When Mg4 O7 Zn3 [C2/m] is calculated with HSE06 hybrid DFT, the HSE06 Fermi surface complexity factor for electrons is 1, the effective mass m* of electrons along the axis of smallest mass from the HSE06 hybrid functional is 0.31 m_e, the HSE06 electron effective mass along the heaviest direction is 0.32 m_e, the assured electron Fermi-surface complexity factor Nv*K* at the HSE06 level is 1, the assured electron density-of-states effective mass (HSE06) is 0.31 m_e and the minimum vertical separation between the two lowest conduction bands near the CBM (HSE06, up to 5 eV) is 4.05 eV.